We ran HSE06 on Mg3WO6 [Ia-3] and found that its magnetic moment per atom is 0.0 Bohr magnetons per atom.

We ran r2SCAN on trigonal InNi6W [#164] and found that its magnetic moment per atom is 0.0 Bohr magnetons per atom.

We ran r2SCAN+rVV10 on AlV2O6F·2H2O [C2/m] and found that its magnetic moment per atom is 0.0 Bohr magnetons per atom.

We ran r2SCAN+rVV10 on BeAu2O4 [P4/nmm] and found that its magnetic moment per atom is 0.0 Bohr magnetons per atom.

We ran r2SCAN+rVV10 on monoclinic Cl3Zr [#12] and found that its magnetic moment per atom is 0.0 Bohr magnetons per atom.

When orthorhombic Au4NiPd4Ta [#65] is calculated with r2SCAN, the magnetic moment per atom is 0.0 Bohr magnetons per atom.

We ran r2SCAN on orthorhombic BiHgNb2Re2Ti2 [#63] and found that its magnetic moment per atom is 0.0 Bohr magnetons per atom.

We ran r2SCAN on Gd2RuO6 [P212121] and found that its magnetic moment per atom is 1.8 Bohr magnetons per atom.

When hexagonal Au3Hf4K5O12 [#189] is calculated with r2SCAN, the magnetic moment per atom is 0.0 Bohr magnetons per atom.

We ran r2SCAN on V2Tc [P-3m1] and found that its magnetic moment per atom is 0.0 Bohr magnetons per atom.

We ran r2SCAN+rVV10 on monoclinic F32Ge7HfTcTi3 [#8] (remark: the magnetic order is undecided) and found that its magnetic moment per atom is 0.1 Bohr magnetons per atom.

We ran r2SCAN on HfTiO4 [P-1] and found that its magnetic moment per atom is 0.0 Bohr magnetons per atom.

We ran r2SCAN on orthorhombic GeRhTe [#61] and found that its magnetic moment per atom is 0.0 Bohr magnetons per atom.

When monoclinic La3SiTe2 [#15] is calculated with r2SCAN+rVV10, the magnetic moment per atom is 0.0 Bohr magnetons per atom.

We ran r2SCAN on SrZr3Sb4 [Fmmm] and found that its magnetic moment per atom is 0.0 Bohr magnetons per atom.

We ran r2SCAN on Mg2Ti18Al4C15 [C2/m] and found that its magnetic moment per atom is 0.0 Bohr magnetons per atom.